First-principles data

4H-SiC:Bi (P63mc, 0.781% of Si sites, [Bi] = 3.8×10²⁰ cm⁻³), dopants: neutral and periodic, site: quasi-cubic, neighbors: 4 C, lattice: undoped r2SCAN, site symmetry: 3m, SOC: off by TASK on r2SCAN geometries (remark: not checked against measurements; another form is close in energy, and other methods may prefer it) -> Bi character at the bottom of the conduction band 2.1 %, energy of the minority-spin conduction band edge relative to the majority-spin edge 0.004 eV